Relaxed structures from a DFT study of an O vacancy holding one H in amorphous Sn-Zn oxide (Sn:Zn = 1:1)

They can include metastable forms and reference structures, such as a clean host or a free molecule. Learned potentials proposed many of the starting structures, and made any amorphous part.

A periodic cell (HO92Sn31Zn31, charge +1), relaxed in r2SCAN:
155
Lattice="12.3916 0 0 0 12.3916 0 0 0 12.3916" pbc="T T T"
O 4.701 3.701 0.017
Zn 2.234 12.126 0.003
O 8.95 4.565 0.149
O 2.232 5.467 0.335
O 12.193 7.083 0.5
O 3.838 11.088 0.511
Zn 4.198 5.562 0.589
O 5.762 9 0.81
Zn 0.613 9.52 0.791
O 8.559 10.149 0.83
O 0.554 11.683 0.833
Sn 7.926 12.099 0.814
O 7.767 1.825 1.01
Sn 12.202 2.919 1.018
O 1.789 2.391 1.231
O 7.343 7.022 1.212
Zn 5.951 2.673 1.389
O 10.43 2.157 1.473
O 2.526 8.768 1.523
O 4.527 1.45 1.901
Sn 8.21 5.29 1.881
O 10.037 6.232 1.863
O 6.408 4.444 2.024
O 6.393 11.622 1.96
Zn 1.717 4.902 2.138
Zn 9.841 9.674 2.11
O 4.401 6.554 2.296
O 11.742 9.097 2.275
Sn 4.472 11.805 2.275
Zn 11.765 6.971 2.491
Sn 6.082 7.891 2.596
Zn 0.711 12.215 2.638
O 12.336 3.975 2.745
O 8.914 12.337 2.65
Sn 8.916 1.972 2.861
O 2.648 12.313 2.881
Sn 2.877 2.013 3.009
O 1.265 6.549 3.039
O 3.174 4.008 3.122
O 7.753 8.946 3.147
O 8.863 3.95 3.244
Sn 2.876 7.748 3.255
Zn 5.23 5.029 3.466
O 4.557 8.842 3.531
O 0.986 1.608 3.835
O 6.957 1.706 3.765
Zn 7.005 12.129 3.788
O 10.091 10.138 4.028
O 6.503 6.517 4.065
O 5.05 11.405 4.199
O 12.268 11.484 4.17
O 10.395 1.687 4.272
Sn 12.053 9.425 4.268
O 11.668 7.362 4.543
O 1.696 9.055 4.476
Sn 12.022 2.984 4.564
Zn 10.331 12.128 4.555
O 3.851 1.761 4.814
Sn 8.338 9.601 4.894
Zn 0.879 6.204 5.023
O 2.99 6.501 5.033
Zn 8.755 4.173 5.141
Zn 3.092 4.375 5.107
O 5.101 4.1 5.197
Zn 5.025 9.696 5.17
O 7.976 11.491 5.335
Zn 0.896 0.277 5.422
Sn 5.852 2.256 5.396
O 1.092 4.219 5.443
Zn 3.835 12.315 5.459
O 10.717 4.209 5.573
O 8.608 5.992 5.813
Zn 10.306 6.936 5.795
O 6.688 8.873 5.824
O 7.715 2.854 6.092
Sn 6.874 6.882 6.055
O 2.241 11.515 6.096
O 9.515 8.732 6.252
O 12.187 9.589 6.319
O 5.547 0.45 6.446
O 0.032 1.794 6.376
Sn 1.815 9.577 6.524
O 3.842 9.018 6.601
O 10.746 11.834 6.637
O 5.242 6.172 6.854
Sn 3.357 6.847 7.034
Zn 7.107 11.756 7.104
O 1.481 7.556 7.151
Zn 1.369 3.187 7.294
O 2.932 4.823 7.39
Zn 4.879 4.387 7.545
O 10.949 6.259 7.546
Sn 10.537 9.978 7.504
Sn 10.674 4.241 7.573
O 9.878 2.351 7.708
O 5.714 2.721 7.682
Sn 11.196 0.903 7.876
Zn 4.642 1.139 8.108
O 2.777 1.822 8.065
Sn 7.773 2.607 8.092
O 7.349 7.258 8.098
O 8.65 10.7 8.06
O 8.717 4.521 8.337
O 6.086 10.252 8.269
O 7.696 0.652 8.547
O 0.009 4.158 8.521
Zn 9.204 6.548 8.541
O 2.32 10.096 8.464
Zn 0.238 6.617 8.607
Sn 4.245 9.65 8.68
O 4.228 7.653 8.831
O 9.652 8.41 8.853
Sn 7.671 9.103 8.882
O 0.143 1.598 9.104
O 11.732 9.943 9.1
H 4.692 12.359 9.223
Zn 2.674 4.552 9.48
O 4.635 4.893 9.543
O 10.512 12.318 9.596
Sn 1.973 1.244 9.793
O 1.788 6.187 9.764
Zn 1.122 9.946 9.967
O 7.231 2.922 10.056
Sn 5.462 6.674 10.109
Sn 8.542 12.01 10.058
O 9.958 5.797 10.312
O 12.053 7.49 10.328
Zn 11.942 3.236 10.353
O 9.925 2.908 10.505
O 1.931 3.128 10.538
Sn 8.562 4.398 10.512
O 6.698 8.269 10.517
Sn 10.629 8.893 10.557
O 8.588 10.023 10.574
O 4.349 10.088 10.623
O 1.137 11.88 10.58
Zn 5.677 3.771 10.789
O 6.877 5.495 10.872
Zn 4.952 11.978 11.021
O 3.376 0.906 11.275
O 6.906 12.119 11.37
O 1.85 8.861 11.483
Sn 11.629 12.162 11.477
Sn 1.292 6.834 11.554
O 4.272 7.122 11.685
O 12.172 1.662 11.796
O 11.473 10.173 11.826
O 9.522 0.133 11.907
O 9.514 7.863 11.934
O 11.889 4.415 12.085
Zn 9.434 2.203 12.197
Zn 3.017 2.824 12.159
Sn 10.563 6.019 12.263
Sn 7.641 8.627 12.292
Sn 3.844 9.053 12.343

A periodic cell (HO92Sn31Zn31, charge +1), relaxed in HSE06:
155
Lattice="12.3916 0 0 0 12.3916 0 0 0 12.3916" pbc="T T T"
O 4.7 3.708 -0.001
O 8.929 4.577 0.137
O 2.217 5.514 0.337
O 12.162 7.074 0.476
O 3.837 11.071 0.531
Zn 4.179 5.574 0.583
O 5.764 8.972 0.825
Zn 0.612 9.543 0.793
O 8.541 10.145 0.825
O 0.558 11.672 0.831
Sn 7.926 12.101 0.801
O 7.767 1.82 1.014
Sn 12.192 2.916 1.026
O 1.78 2.423 1.241
O 7.356 7.018 1.242
Zn 5.949 2.685 1.369
O 10.425 2.164 1.477
O 2.547 8.754 1.53
O 4.513 1.469 1.892
Sn 8.21 5.273 1.876
O 10.03 6.208 1.858
O 6.385 11.653 1.933
O 6.416 4.443 2.033
Zn 1.713 4.894 2.132
Zn 9.854 9.721 2.104
O 4.403 6.546 2.306
O 11.748 9.102 2.285
Sn 4.476 11.836 2.261
Zn 11.757 6.989 2.479
Sn 6.081 7.88 2.614
Zn 0.73 12.206 2.64
O 8.91 12.335 2.627
O 12.33 3.948 2.757
Sn 8.916 1.962 2.855
O 2.662 12.333 2.877
Sn 2.871 2.022 3.011
O 1.264 6.552 3.026
O 3.158 4.003 3.136
O 8.847 3.935 3.237
O 7.724 8.962 3.165
Sn 2.875 7.738 3.256
Zn 5.243 5.033 3.479
O 4.556 8.799 3.557
O 0.993 1.603 3.846
O 6.979 1.698 3.788
Zn 7.005 12.122 3.773
O 10.095 10.131 4.029
O 6.508 6.523 4.082
O 5.046 11.387 4.168
O 12.271 11.467 4.165
O 10.399 1.679 4.255
Sn 12.056 9.417 4.278
O 11.667 7.364 4.542
O 1.69 9.039 4.484
Sn 12.021 2.965 4.567
Zn 10.344 12.124 4.57
O 3.872 1.76 4.79
Sn 8.346 9.598 4.894
Zn 0.874 6.177 4.987
O 2.968 6.5 5.039
Zn 8.757 4.177 5.138
Zn 3.09 4.373 5.117
O 5.102 4.086 5.204
Zn 5.035 9.681 5.169
O 7.97 11.475 5.325
Zn 0.893 0.258 5.426
Sn 5.862 2.256 5.396
O 1.082 4.197 5.447
Zn 3.843 12.316 5.422
O 10.717 4.179 5.582
O 8.605 5.999 5.818
Zn 10.31 6.94 5.807
O 6.707 8.87 5.827
O 7.706 2.867 6.107
Sn 6.882 6.893 6.063
O 2.257 11.501 6.082
O 9.533 8.745 6.244
O 12.196 9.598 6.324
O 5.554 0.464 6.433
O 0.016 1.771 6.376
Sn 1.826 9.577 6.524
O 3.844 9.017 6.609
O 10.749 11.836 6.656
O 5.245 6.189 6.834
Sn 3.364 6.853 7.025
Zn 7.115 11.76 7.103
O 1.513 7.587 7.186
Zn 1.345 3.163 7.296
O 2.94 4.845 7.391
Zn 4.886 4.402 7.544
O 10.96 6.244 7.549
Sn 10.533 9.985 7.502
Sn 10.672 4.235 7.57
O 9.873 2.35 7.716
O 5.721 2.73 7.692
Sn 11.185 0.91 7.883
O 8.644 10.689 8.048
Zn 4.633 1.151 8.089
O 2.761 1.802 8.068
Sn 7.774 2.606 8.094
O 7.356 7.276 8.097
O 8.738 4.518 8.342
O 6.077 10.233 8.288
O 12.377 4.107 8.517
Zn 9.213 6.553 8.543
O 2.333 10.095 8.465
O 7.709 0.655 8.555
Zn 0.239 6.672 8.606
Sn 4.242 9.635 8.692
O 4.246 7.648 8.828
O 9.649 8.416 8.856
Sn 7.676 9.108 8.89
O 0.141 1.562 9.112
O 11.699 9.975 9.101
H 4.69 12.343 9.202
Zn 2.677 4.574 9.489
O 4.639 4.924 9.543
O 10.5 12.34 9.602
Sn 1.968 1.24 9.793
O 1.743 6.174 9.79
O 7.244 2.943 10.043
Zn 1.107 9.933 9.954
Sn 5.473 6.691 10.114
Sn 8.546 12.013 10.06
O 9.97 5.801 10.326
O 12.072 7.569 10.314
Zn 11.937 3.226 10.361
O 9.922 2.918 10.515
O 1.948 3.115 10.529
Sn 8.574 4.404 10.501
O 6.721 8.272 10.533
Sn 10.607 8.913 10.559
O 8.602 10.041 10.556
O 4.345 10.071 10.634
O 1.129 11.88 10.576
Zn 5.685 3.799 10.772
O 6.894 5.509 10.834
Zn 4.964 11.965 10.99
O 3.368 0.886 11.258
O 6.919 12.127 11.361
O 1.852 8.864 11.503
Sn 11.627 12.165 11.459
Sn 1.273 6.858 11.559
O 4.294 7.136 11.682
O 12.161 1.65 11.814
O 11.45 10.194 11.819
O 9.519 0.13 11.903
O 9.504 7.865 11.926
O 11.867 4.403 12.109
Zn 9.435 2.196 12.2
Zn 3.027 2.792 12.157
Sn 10.545 6.007 12.271
Sn 7.638 8.605 12.319
Sn 3.853 9.046 12.36
Zn 2.236 12.083 12.367

A periodic cell (HO92Sn31Zn31, net moment 1 μB), relaxed in r2SCAN:
155
Lattice="12.3916 0 0 0 12.3916 0 0 0 12.3916" pbc="T T T"
Zn 2.308 0.052 0.061
O 4.564 3.641 0.091
O 2.264 5.312 0.292
O 12.214 6.838 0.524
O 3.848 11.139 0.586
Zn 4.293 5.551 0.678
O 5.768 9.022 0.769
O 1.938 2.083 0.916
Zn 0.681 9.488 0.888
O 8.507 10.108 0.885
O 0.66 11.61 0.868
O 7.252 6.959 1.1
Sn 7.842 12.05 1.072
Sn 12.29 2.704 1.159
O 7.544 1.713 1.323
Zn 5.774 2.59 1.402
O 10.362 2.272 1.465
Sn 8.072 5.152 1.556
O 2.527 8.862 1.56
O 9.964 6.027 1.765
O 6.218 4.452 1.877
O 4.532 1.262 2.149
Zn 1.7 5.011 2.183
Zn 9.717 9.483 2.179
O 4.342 6.688 2.261
O 11.7 9.042 2.279
O 6.42 11.565 2.409
Zn 11.714 6.905 2.485
Sn 4.459 11.546 2.474
O 12.345 4.121 2.625
Sn 6.081 7.901 2.571
Zn 0.616 12.138 2.694
O 8.998 12.365 2.738
Sn 2.789 1.947 2.905
Sn 8.924 2.033 2.891
O 3.144 3.941 3.014
O 1.284 6.657 3.044
O 2.576 12.113 3.011
O 0.676 1.706 3.069
O 8.676 4.012 3.075
O 7.76 8.899 3.098
Sn 2.898 7.845 3.291
O 4.576 9.12 3.389
Zn 5.179 4.968 3.487
O 6.327 6.469 3.993
O 10.03 10.034 4.072
O 10.446 1.726 4.2
Zn 10.282 12.115 4.18
Zn 6.769 12.305 4.244
O 7.395 1.765 4.349
Sn 12.014 9.408 4.271
O 12.175 11.484 4.266
Sn 12.069 3.012 4.437
Zn 9.208 5.141 4.51
O 11.68 7.392 4.536
O 1.683 9.148 4.495
O 4.809 11.551 4.557
O 3.001 1.662 4.922
O 3.158 6.538 4.923
Sn 8.316 9.341 4.949
O 8.812 7 5.046
Zn 2.916 12.046 4.97
O 4.991 3.73 5.087
Zn 3.072 4.263 5.085
Zn 0.909 6.28 5.085
Zn 5.077 9.7 5.221
O 1.133 4.321 5.305
O 10.8 4.389 5.318
O 7.808 11.249 5.463
O 7.708 4.666 5.717
Sn 6.7 2.958 5.769
O 6.607 8.665 5.765
Sn 7.005 6.626 5.949
O 0.205 1.944 6.049
Zn 10.46 7.338 6.036
Zn 0.235 0.055 6.057
O 12.097 9.527 6.37
O 1.869 11.444 6.388
Zn 3.998 1.478 6.532
O 3.773 9.011 6.536
O 9.498 9.003 6.536
Sn 1.714 9.436 6.612
O 5.884 1.079 6.756
O 5.29 6.101 6.77
Sn 3.471 6.886 6.927
O 1.468 7.339 6.946
Zn 1.259 3.144 7.149
O 10.999 12.045 7.129
O 9.897 2.326 7.202
Sn 10.602 4.189 7.313
O 3.013 4.823 7.309
Zn 7.292 11.609 7.269
O 11.003 6.233 7.469
Zn 4.912 4.463 7.698
Sn 10.634 10.157 7.702
O 6.431 3.368 7.762
O 2.77 1.93 7.941
O 7.54 7.125 7.926
H 4.096 11.516 8.245
O 8.864 4.594 8.258
O 6.248 10.137 8.281
O 12.344 4.144 8.364
O 8.776 10.703 8.375
Sn 10.666 1.148 8.513
O 2.215 9.591 8.55
Zn 0.253 6.413 8.566
Sn 4.249 9.786 8.618
Zn 9.353 6.441 8.655
O 4.344 7.693 8.736
O 7.802 0.522 8.807
Sn 7.763 8.923 8.804
Sn 6.194 1.7 8.857
O 0.141 1.557 9.006
O 9.699 8.282 8.992
Zn 2.635 4.459 9.274
O 11.766 9.833 9.287
Sn 2.011 1.141 9.635
O 4.561 4.827 9.649
O 1.801 6.08 9.742
O 10.472 12.118 9.911
O 9.999 2.575 10.136
Sn 5.431 6.641 10.078
Zn 1.177 9.922 10.072
Sn 8.558 4.127 10.205
Zn 12.123 3.287 10.257
O 10.062 5.494 10.337
O 7.097 2.678 10.438
O 1.864 3.045 10.379
O 12.052 7.295 10.35
O 6.732 8.143 10.448
Sn 8.478 11.777 10.357
O 4.336 10.008 10.646
O 1.146 11.868 10.617
O 6.935 5.397 10.668
Sn 10.678 8.721 10.673
O 8.563 9.811 10.715
O 3.507 0.735 10.941
Zn 5.689 3.866 11.012
Zn 4.904 11.788 11.301
Sn 1.291 6.739 11.525
O 1.846 8.738 11.54
O 6.813 11.956 11.599
Sn 11.7 11.977 11.632
O 4.282 7.06 11.701
O 11.954 1.52 11.892
Zn 9.767 2.086 12.042
O 9.524 7.681 11.976
O 11.476 10.019 11.976
O 9.394 0.089 12.113
Zn 2.724 3.372 12.062
O 11.935 4.148 12.068
Sn 10.603 5.76 12.237
Sn 7.662 8.586 12.232
O 8.893 4.257 12.326
Sn 3.837 9.008 12.35

A periodic cell (HO92Sn31Zn31, net moment 1 μB), relaxed in HSE06:
155
Lattice="12.3916 0 0 0 12.3916 0 0 0 12.3916" pbc="T T T"
Zn 2.308 0.037 0.057
O 4.568 3.662 0.073
O 2.246 5.333 0.285
O 12.199 6.817 0.498
O 3.863 11.141 0.596
Zn 4.269 5.562 0.672
O 5.769 8.997 0.776
O 1.91 2.103 0.929
Zn 0.692 9.488 0.895
O 8.487 10.108 0.893
O 0.671 11.586 0.851
O 7.274 6.972 1.121
Sn 7.841 12.059 1.059
Sn 12.27 2.692 1.175
O 7.533 1.71 1.332
Zn 5.774 2.612 1.39
O 10.342 2.281 1.46
Sn 8.078 5.167 1.566
O 2.555 8.845 1.563
O 9.964 6.033 1.767
O 6.239 4.459 1.871
O 4.505 1.309 2.142
Zn 1.669 5.01 2.173
Zn 9.699 9.482 2.193
O 4.352 6.655 2.278
O 11.707 9.044 2.289
Sn 4.468 11.64 2.445
O 6.414 11.591 2.38
Zn 11.716 6.93 2.475
O 12.328 4.097 2.637
Sn 6.09 7.898 2.581
Zn 0.623 12.136 2.676
O 8.976 12.376 2.737
Sn 2.756 1.961 2.914
Sn 8.911 2.042 2.882
O 3.096 3.933 3.011
O 1.286 6.663 3.035
O 2.579 12.141 2.978
O 0.657 1.7 3.069
O 8.679 4.017 3.069
O 7.758 8.907 3.118
Sn 2.909 7.824 3.289
O 4.583 9.033 3.426
Zn 5.21 4.992 3.475
O 6.364 6.479 3.988
O 10.037 10.029 4.077
Zn 10.291 12.12 4.145
O 10.437 1.734 4.178
O 12.174 11.472 4.245
Zn 6.803 12.294 4.227
Sn 12.02 9.407 4.278
O 7.396 1.775 4.355
Sn 12.054 3.006 4.442
Zn 9.199 5.123 4.531
O 11.691 7.403 4.543
O 1.682 9.128 4.496
O 4.809 11.527 4.501
O 3.01 1.638 4.908
O 3.132 6.53 4.932
Zn 2.931 12.029 4.936
O 4.983 3.748 5.046
Sn 8.331 9.335 4.961
Zn 3.064 4.308 5.062
Zn 0.915 6.283 5.08
O 8.821 6.999 5.062
Zn 5.082 9.678 5.21
O 1.118 4.311 5.31
O 10.788 4.362 5.343
O 7.798 11.231 5.469
Sn 6.668 2.973 5.739
O 7.683 4.671 5.714
O 6.629 8.666 5.768
Sn 7.017 6.638 5.947
O 0.199 1.925 6.029
Zn 10.472 7.337 6.041
Zn 0.241 0.031 6.052
O 12.115 9.547 6.373
O 1.888 11.428 6.358
Zn 3.967 1.492 6.544
O 3.778 8.999 6.544
O 9.53 9.014 6.531
Sn 1.729 9.434 6.603
O 5.857 1.111 6.746
O 5.293 6.134 6.744
Sn 3.473 6.89 6.926
O 1.483 7.352 6.957
Zn 1.236 3.132 7.133
O 9.912 2.318 7.237
O 11.022 12.042 7.162
Sn 10.598 4.181 7.329
O 3.033 4.846 7.314
Zn 7.301 11.564 7.283
O 11.002 6.22 7.473
O 6.43 3.377 7.723
Zn 4.944 4.518 7.711
Sn 10.64 10.162 7.704
O 7.558 7.139 7.916
O 2.738 1.919 7.952
O 8.88 4.586 8.281
O 6.253 10.103 8.299
H 4.121 11.486 8.26
O 12.334 4.125 8.356
O 8.786 10.684 8.386
Sn 10.688 1.146 8.528
O 2.223 9.594 8.538
Zn 0.252 6.434 8.564
Sn 4.253 9.762 8.629
Zn 9.356 6.44 8.656
O 4.353 7.682 8.743
O 7.771 0.483 8.812
Sn 6.224 1.719 8.813
Sn 7.769 8.913 8.827
O 9.693 8.28 9.011
O 0.137 1.557 9.053
Zn 2.645 4.471 9.271
O 11.738 9.858 9.302
O 4.568 4.853 9.649
Sn 2.008 1.156 9.652
O 1.771 6.06 9.762
O 10.452 12.143 9.928
O 10.001 2.588 10.146
Sn 5.433 6.651 10.099
Zn 1.172 9.893 10.056
Sn 8.572 4.137 10.221
Zn 12.127 3.307 10.258
O 12.077 7.351 10.334
O 7.105 2.696 10.395
O 1.875 3.051 10.385
O 10.081 5.497 10.354
Sn 8.468 11.768 10.364
O 6.743 8.132 10.465
O 6.939 5.402 10.645
O 1.144 11.862 10.594
Sn 10.67 8.718 10.68
O 8.547 9.813 10.721
O 4.328 9.987 10.657
O 3.489 0.722 10.94
Zn 5.696 3.871 10.991
Zn 4.901 11.775 11.288
Sn 1.279 6.752 11.522
O 1.85 8.731 11.556
O 6.809 11.961 11.595
Sn 11.725 11.952 11.602
O 4.287 7.072 11.704
O 11.936 1.474 11.936
Zn 9.809 2.042 12.025
O 9.52 7.686 11.975
O 11.459 10.022 11.972
O 9.366 0.076 12.108
Zn 2.716 3.382 12.082
O 11.911 4.12 12.09
Sn 7.666 8.585 12.243
O 8.882 4.302 12.33
Sn 10.589 5.738 12.254
Sn 3.849 9.004 12.366

A periodic cell (HO92Sn31Zn31, charge -1), relaxed in r2SCAN:
155
Lattice="12.3916 0 0 0 12.3916 0 0 0 12.3916" pbc="T T T"
O 8.869 4.571 0.181
O 2.296 5.418 0.368
O 12.167 6.945 0.436
O 3.801 11.265 0.38
Zn 4.418 5.569 0.551
O 5.717 9.029 0.788
Zn 0.865 9.598 0.847
Sn 7.928 12.055 0.848
O 8.508 10.09 0.89
O 0.599 11.633 0.871
O 7.699 1.809 1.019
Sn 12.132 2.861 1.086
O 1.756 2.513 1.273
Zn 5.875 2.699 1.251
O 7.329 7.08 1.261
O 10.319 2.213 1.51
Zn 10.246 9.694 1.548
O 2.674 8.909 1.577
O 4.479 1.493 1.918
O 6.303 4.494 1.929
Sn 8.134 5.325 1.914
O 10.014 6.198 1.889
O 6.328 11.683 1.922
Zn 1.695 4.869 2.217
O 11.943 9.013 2.207
Sn 4.41 11.851 2.223
O 4.387 6.561 2.278
Zn 11.767 6.907 2.481
Sn 5.998 7.921 2.594
Zn 0.721 12.191 2.657
O 8.885 12.355 2.682
O 12.273 3.982 2.784
Sn 8.82 1.992 2.891
O 1.258 6.548 3.032
O 2.637 12.318 2.972
Sn 2.853 2.024 3.052
O 3.16 4.013 3.188
O 7.342 9.255 3.164
O 8.712 3.971 3.281
Sn 2.849 7.753 3.263
Zn 5.215 5.036 3.473
O 4.51 8.79 3.624
O 10.053 9.99 3.747
O 0.937 1.598 3.832
O 6.919 1.662 3.802
Zn 6.94 12.075 3.792
O 6.593 6.521 4.007
O 12.148 11.467 4.142
Sn 11.965 9.389 4.218
O 5.008 11.421 4.177
O 10.347 1.713 4.27
O 1.62 9.054 4.436
O 11.637 7.328 4.516
Zn 10.204 12.114 4.463
Sn 11.992 2.983 4.599
Sn 8.362 9.592 4.759
O 3.829 1.76 4.861
O 3.038 6.51 4.991
Zn 0.905 6.259 5.139
O 5.132 4.095 5.175
Zn 8.748 4.178 5.185
Zn 3.09 4.389 5.179
Zn 5.083 9.722 5.167
O 8.08 11.492 5.295
Zn 0.773 0.218 5.432
Sn 5.846 2.241 5.436
O 1.074 4.211 5.48
Zn 3.784 12.299 5.481
O 10.697 4.206 5.613
O 8.627 6.006 5.833
Zn 10.331 6.934 5.834
O 6.746 8.908 5.846
Sn 6.907 6.922 6.032
O 7.764 2.797 6.086
O 2.16 11.492 6.094
O 9.517 8.759 6.172
O 12.116 9.541 6.287
O 0.012 1.776 6.388
O 5.543 0.417 6.471
O 3.792 9.039 6.524
Sn 1.744 9.538 6.466
O 10.788 11.86 6.657
O 5.264 6.201 6.763
Sn 3.407 6.936 6.997
O 1.414 7.409 6.959
Zn 7.117 11.706 7.089
Zn 1.341 3.085 7.314
O 2.995 4.917 7.334
Zn 4.934 4.431 7.503
Sn 10.48 10.005 7.465
O 5.74 2.743 7.602
Sn 10.681 4.218 7.617
O 10.968 6.244 7.577
O 9.905 2.316 7.76
Sn 11.264 0.886 7.958
Zn 4.625 1.143 8.127
O 2.782 1.963 8.059
Sn 7.796 2.579 8.091
O 7.304 7.224 8.106
O 8.646 10.705 8.081
H 3.975 11.603 8.21
O 8.731 4.514 8.332
O 6.12 10.233 8.257
O 2.12 9.671 8.439
O 12.39 4.039 8.548
O 7.633 0.632 8.567
Zn 9.167 6.501 8.571
Zn 0.253 6.689 8.561
Sn 4.153 9.845 8.595
O 4.271 7.739 8.775
O 9.588 8.349 8.844
Sn 7.632 9.081 8.875
O 11.517 10.051 9.135
O 0.255 1.465 9.211
Zn 2.706 4.579 9.323
O 4.696 4.838 9.514
O 10.456 0.015 9.659
O 1.737 6.159 9.746
Sn 2.233 1.317 9.916
Zn 0.955 9.631 9.934
O 7.174 2.983 10
Sn 5.489 6.654 10.029
O 4.61 1.258 10.106
Sn 8.527 11.989 10.058
O 12.188 7.753 10.245
O 10.021 5.738 10.327
Zn 11.922 3.09 10.38
O 9.854 2.914 10.542
Zn 5.295 3.119 10.505
O 1.978 3.252 10.515
Sn 8.479 4.417 10.53
O 6.615 8.363 10.521
Sn 10.534 8.901 10.566
O 8.605 9.995 10.578
O 4.309 10.156 10.585
O 0.907 11.428 10.665
O 7.046 5.759 10.826
Zn 5.023 11.979 11.045
O 6.954 12.044 11.393
Sn 11.591 12.065 11.493
Sn 1.304 6.771 11.554
O 4.309 7.098 11.642
O 1.899 8.748 11.578
O 12.097 1.579 11.89
O 9.505 0.104 11.963
O 9.492 7.81 11.956
O 11.866 4.318 12.117
O 11.188 10.113 12.06
Zn 2.135 12.104 12.062
Zn 9.378 2.162 12.205
Zn 2.74 3.454 12.254
O 4.675 3.686 12.29
Sn 10.514 5.908 12.294
Sn 7.606 8.609 12.273
Sn 3.878 9.065 12.267

A periodic cell (HO92Sn31Zn31, charge -1), relaxed in HSE06:
155
Lattice="12.3916 0 0 0 12.3916 0 0 0 12.3916" pbc="T T T"
O 8.861 4.578 0.183
O 2.291 5.442 0.364
O 12.164 6.932 0.435
O 3.811 11.243 0.394
Zn 4.403 5.594 0.543
O 5.718 9.007 0.81
O 0.618 11.592 0.837
Zn 0.901 9.583 0.892
O 8.486 10.087 0.882
Sn 7.939 12.053 0.853
O 7.705 1.797 1.028
Sn 12.127 2.86 1.099
Zn 5.88 2.71 1.241
O 7.316 7.051 1.244
O 1.747 2.543 1.287
Zn 10.262 9.5 1.258
O 10.315 2.23 1.516
O 2.692 8.891 1.59
O 4.483 1.508 1.91
O 6.323 4.481 1.947
Sn 8.134 5.314 1.91
O 10.008 6.183 1.889
O 6.341 11.68 1.933
Zn 1.691 4.872 2.222
O 11.877 9.014 2.199
Sn 4.426 11.879 2.207
O 4.397 6.559 2.283
Zn 11.761 6.901 2.5
Sn 6.023 7.896 2.612
Zn 0.775 12.193 2.61
O 8.875 12.378 2.686
O 12.269 3.973 2.792
Sn 8.816 2.006 2.888
O 2.662 12.352 2.945
O 1.264 6.558 3.034
Sn 2.862 2.038 3.052
O 3.16 4.016 3.191
O 7.472 9.112 3.165
O 8.712 3.975 3.283
Sn 2.866 7.744 3.27
Zn 5.221 5.023 3.479
O 4.536 8.759 3.628
O 0.955 1.612 3.836
O 6.928 1.69 3.827
Zn 6.914 12.112 3.807
O 10.074 10.105 3.946
O 6.592 6.492 4.015
O 12.229 11.457 4.088
O 10.372 1.709 4.232
Sn 11.959 9.401 4.206
O 4.976 11.417 4.155
Zn 10.295 12.11 4.267
O 1.611 9.034 4.432
O 11.617 7.348 4.514
Sn 12.004 2.978 4.601
O 3.843 1.77 4.84
Sn 8.345 9.616 4.797
O 3.033 6.516 4.991
Zn 0.905 6.281 5.14
O 5.125 4.086 5.191
Zn 8.743 4.188 5.19
Zn 3.083 4.399 5.182
Zn 5.061 9.723 5.165
O 7.916 11.459 5.335
Zn 0.761 0.212 5.433
Sn 5.849 2.251 5.456
O 1.065 4.215 5.48
Zn 3.772 12.316 5.465
O 10.693 4.175 5.617
O 6.719 8.888 5.821
O 8.609 6.011 5.872
Zn 10.317 6.963 5.851
Sn 6.891 6.926 6.024
O 7.763 2.806 6.111
O 2.157 11.481 6.088
O 9.47 8.756 6.225
O 12.116 9.548 6.266
O 0.009 1.78 6.391
O 5.504 0.456 6.491
O 3.773 9.032 6.524
Sn 1.735 9.538 6.46
O 5.247 6.216 6.737
O 10.843 11.88 6.679
Sn 3.401 6.945 6.99
O 1.414 7.408 6.952
Zn 7.065 11.705 7.128
Zn 1.325 3.087 7.317
O 2.994 4.94 7.342
Sn 10.473 10.044 7.422
Zn 4.935 4.455 7.503
O 5.762 2.775 7.618
Sn 10.683 4.213 7.607
O 10.961 6.23 7.576
O 9.907 2.319 7.782
Sn 11.268 0.902 7.972
Zn 4.619 1.205 8.138
O 2.767 1.972 8.074
Sn 7.806 2.575 8.107
O 7.249 7.241 8.102
O 8.649 10.697 8.088
H 3.951 11.556 8.211
O 6.109 10.216 8.276
O 8.76 4.506 8.351
O 2.111 9.638 8.431
O 12.372 4.032 8.548
Zn 9.111 6.48 8.523
O 7.652 0.633 8.591
Zn 0.245 6.697 8.562
Sn 4.137 9.826 8.606
O 4.272 7.735 8.77
O 9.531 8.298 8.875
Sn 7.63 9.081 8.878
O 11.479 10.003 9.087
O 0.247 1.47 9.227
Zn 2.718 4.609 9.338
O 4.707 4.863 9.514
O 10.462 0.009 9.663
O 1.71 6.158 9.77
Sn 2.231 1.332 9.923
Zn 0.931 9.617 9.921
O 7.199 3.001 10.002
Sn 5.504 6.669 10.018
O 4.629 1.269 10.109
Sn 8.542 11.971 10.064
O 12.192 7.772 10.25
Zn 11.921 3.091 10.391
O 10.005 5.781 10.377
Zn 5.313 3.137 10.504
O 1.994 3.261 10.515
Sn 8.498 4.429 10.538
O 6.634 8.363 10.534
Sn 10.514 8.877 10.518
O 9.864 2.937 10.559
O 8.607 9.995 10.566
O 4.307 10.142 10.594
O 0.887 11.415 10.626
O 7.065 5.768 10.778
Zn 5.049 11.975 11.014
O 6.976 12.044 11.399
Sn 11.603 12.064 11.467
Sn 1.297 6.786 11.562
O 4.336 7.115 11.631
O 1.913 8.735 11.603
O 12.085 1.562 11.921
O 9.513 0.091 11.967
O 9.535 7.883 12.046
O 11.19 10.116 11.965
Zn 2.148 12.062 12.01
O 11.859 4.31 12.143
Zn 9.394 2.141 12.204
Zn 2.741 3.468 12.258
O 4.679 3.707 12.287
Sn 10.518 5.893 12.315
Sn 7.586 8.601 12.289
Sn 3.892 9.06 12.28
